DFT results

[HSE06 hybrid DFT] α-gallium nitride, Ge atom occupying a N lattice site (GeN), charge +1, spin 1, about C3v symmetry, nucleus: Ga with 3 N at 1.90 to 1.92 Å and 1 Ge at 2.35 Å, 2.35 Å from the atom with the most spin, mean of 3 alike (remark: the isotropic part lacks core polarization): principal value of A(⁶⁹Ga) closest to zero = -7.22 MHz, ⁶⁹Ga A-tensor eigenvalue of intermediate magnitude = -7.38 MHz, principal value of A(⁶⁹Ga) with the greatest magnitude = 73.9 MHz
[harmonic transition-state theory on rev-vdW-DF2] surface reaction CH₂NCH_ads → CHNCH_ads + H_ads on IrAl(110), Al/Ir termination (remark: this method missed its lab check on barriers): log10(k1/s⁻¹), forward step, T = 200 °C = 8.8, log10(k1/s⁻¹), forward step, T = 300 °C = 9.6, log10(k1/s⁻¹), forward step, T = 400 °C = 10.1, log10(k_rev/s⁻¹) at 300 °C, per site at unit coverages = 4.9
[scalar-relativistic LDA] an isolated pair of neutral Sn and La atoms, lowest electronic state found, classical scattering by the repulsive part of the potential, by centre-of-mass energy (remark: not checked against measurements): σm at 100 eV = 5.97 Å², σm at 300 eV = 3.73 Å², σm at 1000 eV = 2.09 Å², σm at 3000 eV = 1.12 Å²
[DD-PBE0 + transition-state theory with r²SCAN prefactors] O vacancy in a-Ga₂O₃, simulation cell of 180 atoms, sample ID 4 (remark: a learned potential made the glass; not checked against measurements; corrected for the glass's own relaxation; a lower path may be missing): activation energy for defect diffusion (charge +2, 100–400 °C) = 1.72 eV, log₁₀(D₀ / cm² s⁻¹) for charge state +2, 100–400 °C = -0.4
[HSE06//r²SCAN+rVV10] fluorinated MgO (111) facet (13.1 bridging F/nm² before exchange) that has lost 4.4 O/nm² and gained 2 F for every O lost, surface unit cell of 0.92 nm² (remark: a rebuilt layer, which a real surface needn't reach): ΔV_vac relative to the unmodified surface, referenced to the bulk-like potential in the slab interior = 0.22 eV
[HSE06 on r²SCAN geometries] a-InGaZnO₄ (low density, 5.24 g/cc), In atom (bonded to 5 O; 3.73 Å from the defect) at an O vacancy holding one H (charge +1; as H on metal; the missing O was bonded to 2 Ga and 1 Zn; nearest metals Ga at 1.7 Å, Ga at 1.8 Å, Zn at 3.4 Å, Ga at 3.9 Å and In at 3.9 Å) (remark: such values missed their lab check, which had only other elements; a learned potential made the glass): ¹¹⁵In quadrupole coupling C_Q (eQV_zz/h) = 132 MHz
[r²SCAN on r²SCAN+rVV10 geometries] α-cristobalite SiO2(101) with 4.9 single silanols per nm², C atom (in a molecule with no bond to the surface; bonded to 2 C and Si) of intact adsorbed SiPh(OMe)3, coverage 0.61 per nm²: net Bader charge of the carbon atom in the ground state = -0.69 e, Bader charge on C in the core-hole state, including the charge of the hole = -1.52 e, change in adsorbate Bader electron population from the ground state to the core-hole state (overestimates electron transfer) = 0.05
[HSE06 ΔSCF on r²SCAN geometries] bixbyite indium(III) oxide, O-Ga pair (Oᵢ–Ga_In), charge +2, on the In site with 6 O at 2.13 to 2.23 Å, atom: In with 6 O at 2.10 to 2.59 Å, 3.5 Å from the defect (remark: such values missed their lab check, which had only other elements): In 3d XPS chemical shift vs. the equivalent site in the defect-free crystal = 0.99 eV, ΔEB(In 3d) relative to the perfect-crystal In site average = 1.00 eV
[r2SCAN meta-GGA] amorphous phase of In-Ga-Zn-O with 1:1:2 cation stoichiometry, Zn atom (bonded to 4 O; to 5 O without the defect; 3.25 Å from the defect) at interstitial H (charge -1; as H on metal; nearest metals Ga at 1.7 Å, In at 1.9 Å, Zn at 2.7 Å, In at 3.1 Å and Zn at 3.2 Å) (remark: not checked against measurements; a learned potential made the glass; usually not the lowest form at this charge; without the cell's charged background, about 0.2 eV higher per unit of positive charge; with the core hole its sign may differ): Zn 1s BE shift (initial state only) vs. mean Zn BE of the defect-free film = 0.16 eV, defect-induced initial-state shift in the Zn 1s binding energy of the same atom = 0.34 eV
[harmonic transition-state theory on r²SCAN+rVV10//rev-vdW-DF2] dissociation of adsorbed SiH₃CH₂CHCH₂ into adsorbed CH₂CHCH₂ and SiH₃ on the Si-terminated CoSi₂(111) surface (remark: the same calculation in rev-vdW-DF2 missed its lab check on barriers): log10(k1/s⁻¹), forward step, T = 200 °C = -1.1, log10(k1/s⁻¹), forward step, T = 300 °C = 1.3, log10(k1/s⁻¹), forward step, T = 400 °C = 2.9, log10(k_rev/s⁻¹) at 300 °C, per site at unit coverages = -6.7, log10 of the reactive sticking coefficient at 300 °C = -8.4
[RPBE//r²SCAN+rVV10] bare Pd(111) surface, etch step CCl4(g) → CCl3 (on 2 Pd) + Cl (on 3 Pd), where the CCl3 is held only through its Cl, with no bond from its C to the surface (CCl4 breaking its C-Cl bond), surface unit cell of 1.05 nm² (remark: not checked against measurements; its electronic state is in doubt): energy of adsorption before the reaction step (negative if bound) = 0.57 eV
[PBEsol ΔSCF on r²SCAN geometries] diamond cubic silicon in Fd-3m, cubic, Bi-Al pair (BiSi–AlSi), charge 0, atom: Bi with 3 Si at 2.61 Å and 1 Al at 2.66 Å, part of the defect (remark: such values missed their lab check, which had only other elements; one k-point can split like atoms by about 0.3 eV; the frozen core may make Bi's shifts too large): Bi 4f binding energy minus that of bismuth substituting for silicon in charge state +1 = -0.56 eV
[PBEsol ΔSCF on r²SCAN+rVV10 geometries] bare Ir(111), O atom (bonded to H and C) of intact adsorbed acetic acid, coverage 0.98 per nm² (remark: not checked against measurements): O 1s BE shift (adsorbate-free surface WF added, ref. O bound to H and C in AcOH gas) = -1.47 eV
[r²SCAN+rVV10] T-phase (P4mm) BaTiO₃ (001) layer between two grounded Pt (001) contacts, 17 cation planes thick, ending in BaO, fcc Pt strained to fit the film, abrupt single-domain model, planes counted from the interface that the polarization points away from (remark: not checked against measurements): out-of-plane component of the cation–anion relative polar displacement for cation layer 7 = 0.15 Å, out-of-plane component of the cation–anion relative polar displacement for cation layer 8 = 0.16 Å, out-of-plane component of the cation–anion relative polar displacement for cation layer 9 = 0.15 Å, out-of-plane component of the cation–anion relative polar displacement for cation layer 10 = 0.16 Å, out-of-plane component of the cation–anion relative polar displacement for cation layer 11 = 0.15 Å, out-of-plane component of the cation–anion relative polar displacement for cation layer 12 = 0.16 Å
[rev-vdW-DF2] Al(CH₃)₃ adsorbate on the Al/Ni-terminated NiAl(110) facet: change in zero-point vibrational energy (ZPVE) upon adsorption = 0.03 eV, net QTAIM charge on the adsorbate = -0.20 e, adsorption-induced work function change at a coverage of one adsorbate per 0.94 nm² = -0.14 eV, highest harmonic vibrational frequency of the adsorbate = 3011 cm⁻¹
[r2SCAN meta-GGA] amorphous phase of In-Ga-Zn-O with 2:1:2 cation stoichiometry, Ga atom (bonded to 4 O; to 5 O without the defect; 2.08 Å from the defect) at an O vacancy (charge +2; the missing O was bonded to 2 In, 1 Ga and 1 Zn; nearest metals Ga at 2.1 Å, Zn at 2.4 Å, In at 2.4 Å, In at 2.6 Å and Ga at 3.2 Å) (remark: not checked against measurements; a learned potential made the glass; without the cell's charged background, about 0.2 eV higher per unit of positive charge; with the core hole its sign may differ): Ga 1s BE shift (initial state only) vs. mean Ga BE of the defect-free film = 0.39 eV, defect-induced initial-state shift in the Ga 1s binding energy of the same atom = 0.46 eV
[DFT (PBEsol)] 4H-silicon carbide, F atom occupying a C lattice site (FC), 4H crystal, -1 charged defect, F relaxes away from the C h-site (remark: from a small supercell, whose images affect the defect strongly): distance r(F–Si) to the nearest Si (counting atoms neighbouring F or its initial position) = 1.68 Å, stretching constant k(F–Si) for the nearest Si among atoms neighboring F or its starting site = 14.2 eV/Å², interatomic distance from F to its 2nd nearest Si among the neighbours of F and of its original site = 2.29 Å, spring constant for stretching between fluorine and the 2nd closest silicon atom adjacent to it or to its initial position = -1.3 eV/Å², d(F–Si) for the 3rd closest Si neighboring F or its starting site = 2.40 Å, longitudinal spring constant between fluorine and its 3rd nearest silicon atom among the neighbors of its relaxed and initial positions = 0.7 eV/Å²
[DFT (PBEsol)] cubic copper in Fm-3m, cubic, step running along the [1-10] direction on the (110) facet, non-reconstructed (3 3 -1) vicinal slab, 1 ML step height, 5.3 Å terrace width: step relaxation energy per period (unrelaxed minus relaxed) = -3 meV, number of extra broken bonds per step period relative to the terraces (3.03 Å cutoff) = 0.0, periodicity L along the step direction = 2.52 Å, step height = 1.26 Å
[RPBE ΔSCF on r²SCAN+rVV10 geometries] pristine Mo(110), C atom (bonded to 3 H and C; one of 2 alike) of intact adsorbed AlMe2(OiPr), surface concentration Γ = 0.89 nm⁻² (remark: its lab check passed, but had no case like this; at best metastable, as a reacted form is lower): BE(C 1s) relative to the Fermi edge with single-line experimental calibration = 284.93 eV
[scalar-relativistic PBE0] single gas-phase pair of neutral B and As atoms, lowest-energy state found, zero impact parameter, as a function of c.m. collision energy (remark: not checked against measurements): minimum approach distance at an energy of 1 eV = 1.404 Å, minimum approach distance at an energy of 3 eV = 1.336 Å, minimum approach distance at an energy of 10 eV = 1.194 Å, minimum approach distance at an energy of 30 eV = 0.996 Å, minimum approach distance at an energy of 100 eV = 0.736 Å, minimum approach distance at an energy of 300 eV = 0.532 Å
[harmonic transition-state theory on RPBE//rev-vdW-DF2] CH₃CH₂OH* dissociation to CH₂CH₂OH* + H* at the (111) surface of rhodium: log10(k1/s⁻¹), forward step, T = 200 °C = 3.6, log10(k1/s⁻¹), forward step, T = 300 °C = 5.1, log10(k1/s⁻¹), forward step, T = 400 °C = 6.1, log10(k_rev/s⁻¹) at 300 °C, per site at unit coverages = 7.7, log10 of the reactive sticking coefficient at 300 °C = -12.1
[r²SCAN-D4//ωB97X-D3(BJ)] gas-phase negative ion formation via e⁻ + CuCl(PH₃) → Cu(PH₃) + Cl⁻ (remark: not checked against measurements): thermochemical reaction threshold ΔE(0 K) = 1.47 eV
[r2SCAN meta-GGA] amorphous phase of In-Ga-Zn-O with 2:1:3 cation stoichiometry, O atom (bonded to 1 Ga and 2 Zn at 1.90 to 1.92 Å), quenched structure 2, no defects (remark: such values missed their lab check; a learned potential made the glass): C_Q(¹⁷O) = 4.65 MHz, EFG asymmetry parameter η = 0.46
[r²SCAN with semicore states] amorphous phase of In-Ga-Zn-O with 4:2:3 cation stoichiometry, In atom (bonded to 6 O at 2.16 to 2.25 Å), quenched structure 5, no defects (remark: such values missed their lab check, which had only other elements; a learned potential made the glass): ¹¹⁵In quadrupole coupling C_Q (eQV_zz/h) = -105 MHz
[rev-vdW-DF2] AlN(0001) with 0.75 ML NH₂ and 0.25 ML NH₃ on the top-layer Al atoms, band of the less bonded N-H stretch of hydrogen-bonded NH2 bonded to Al (3 modes per cell), 1.0 nm² supercell (remark: not checked against measurements; the slab has an unscreened polarization field): infrared intensity per cell for polarization perpendicular to the surface = 0.0 km/mol
[HISS] fluorine substituting for oxygen in amorphous indium gallium zinc oxide (In:Ga:Zn = 2:1:1), O position with first-shell Zn at 1.99, 2.02 Å and In at 2.15, 2.17 Å in the undefected host, EF at the CB minimum, (1/2)F₂ and (1/2)O₂ as energy references (remark: a learned potential made the glass; not checked against measurements; one site in one model; includes a lasting rearrangement of the glass): E_f (q = -1) = -0.48 eV
[optB88-vdW//rev-vdW-DF2] the reaction CCHCHCC* → CHCHC* + C2* on Ru(10-15) (remark: the same calculation in rev-vdW-DF2 missed its lab check): activation barrier relative to the adsorbed reactant = 0.94 eV
[ωB97X-D3(BJ)] gaseous POCl⁺, doublet, cation of: chlorooxophosphorus: interatomic distance d(P-O) = 1.449 Å, interatomic distance d(P-Cl) = 1.929 Å, angle Cl-P-O = 125 deg
[r²SCAN+rVV10] Cu2O(100) with 5.6 bridging OH per nm² (a model of copper's native oxide), reaction Ru(EtCp)2 → C14H17Ru* + H* (by C-H scission, and then H2O leaves to the gas, taking the surface's OH with it; Ru(EtCp)2 = bis(ethylcyclopentadienyl)ruthenium), 1.43 nm² cell (remark: not checked against measurements): adsorbed-product state energy with respect to the isolated reactants (with annealing of the surface) = -1.06 eV, net reaction energy with reactants and products at infinite separation and the surface annealed = -0.49 eV, energy required to desorb the gaseous product = 0.57 eV
[HSE06 hybrid DFT] monoclinic hafnia, Ti-N pair (TiHf–NO), most stable geometry for each charge state (remark: its two charges lie on unlike sites or axes; not checked against measurements): E(2+/−) - E_VBM = 1.92 eV, ∂(ε(+2/-1) − E_VBM)/∂P = -1 meV/GPa, pressure dependence of the (+2/-1) level depth below EC, d(EC − ET)/dP = 1 meV/GPa
[ωB97X-D3(BJ)] reactant complex of the gas-phase oxidative addition Rh(acac)(CO) + H2O → RhH(acac)(OH)(CO), singlet; acac: acetylacetonate: relative entropy at 298 K and 1 bar (vs. separated reactants) = -142.6 J/(mol K), Hirshfeld fragment charge (first reactant) = -0.17 e
[r²SCAN-D4//ωB97X-D3(BJ)] the gas-phase ion-pair formation e⁻ + ZnClI → ZnCl⁺ + I⁻ + e⁻ (remark: not checked against measurements): thermochemical reaction threshold ΔE(0 K) = 9.36 eV